Simulation summary

Within TASK on r2SCAN geometries, Mo_Ga-doped α-Ga₂O₃ (R-3c) at 6.25% Ga-site occupancy (2.6×10^21 cm^-3) (periodic neutral impurities, r2SCAN lattice of the undoped host, spin-orbit coupling neglected) (remark: not checked against measurements) is found to have a mean energy of the minority-spin Mo d level in the conduction band relative to the VBM of 6.57 eV, a minority-spin Mo d conduction-band level bottom above the VBM of 6.38 eV, a minority-spin Mo d CB-resonance top, E − E_VBM of 6.82 eV, an occupancy of the minority-spin Mo d level in the conduction band of 0.0 % and a share on Mo of the minority-spin Mo d level in the conduction band of 78 %.